Computed values

Q: What does r2SCAN+rVV10 give for ordered Rb0.5K0.5LiO [C2/m, no. 12]?
A: The theoretical density is 3.11 g/cm3, the formation energy with respect to competing phases is 7 meV/atom and the atomisation energy per atom is 3.36 eV per atom.

Q: What does r2SCAN give for As2MgNi2 [I4/mmm, no. 139]?
A: The average volume per atom is 15.4 A^3/atom.